Simulation summary

| formula | space group | case | method | remark | result |
|---|---|---|---|---|---|
| Co4Ga3Sn | P4/mmm | +1.5% uniaxial strain along [100] | r²SCAN | - | average volume per atom 12.4 Å^3/atom |
| ZrTaSe₂Te₂ | P3̄m1 | at 2 GPa | rVV10 | - | near-Fermi-level density of states (DOS, window half-width ≈ 0.2 eV) 0.506 states/eV per atom |
| BaCu₂TiS₄ | I222 | - | SCAN | doubtful: it includes the strain energy of another functional's geometry | ΔH_f -1.29 eV atom⁻¹ |
| V₄Fe₅Ga | P4/mmm | - | GGA-PBEsol | - | net magnetic moment μ 0.23 μB/atom |
| IrPd₅Si₃ | I4̄m2 | - | HISS | - | near-Fermi-level density of states (DOS, window half-width ≈ 0.2 eV) 0.231 states/eV per atom |
| WCr₂PtC | P4/mmm | +0.5% biaxial strain in the (001) plane | rMGGAC | - | net magnetic moment μ 0.00 μB/atom |
| FeBi2O6 | Pnnm | - | r²SCAN | - | longest Bi–neighbour distance in the first coordination sphere 2.293 Å |
| MgZn₂Te₃ | Imm2 | - | r²SCAN | - | average volume per atom 30.2 Å^3/atom |
| CO | F-43m | - | LDA | - | near-Fermi-level density of states (DOS, window half-width ≈ 0.2 eV) 0.325 states/eV per atom; mean Fermi velocity ⟨v_F⟩ 4.891 10⁵ m/s; structural energy difference relative to the P213 form 2144 meV per atom |
| SrAg₂SnS₃Se | P2₁ | - | SevenNet-0 (machine-learned potential) | - | G_VRH 9.70 GPa; Hill Young's modulus E_H 26.09 GPa; maximum zone-centre phonon frequency ω_max of the modelled cell 305.4 cm-1; ΔE relative to the P1 configuration -1.171 meV per atom; Voigt-Reuss-Hill Poisson ratio ν_VRH 0.346; longitudinal sound speed in the polycrystalline material 2.908 km/s |
| MgYPd | Pnma | - | r²SCAN | - | ΔH_f -0.71 eV atom⁻¹ |
| YbNi2As2 | I4/mmm | +2% biaxial strain in the (100) plane, other dimensions held | GGA-PBEsol | - | elastic strain energy 9.889 meV per atom; average in-plane stress (σ_xx + σ_yy)/2 (tensile > 0) 4.846 GPa |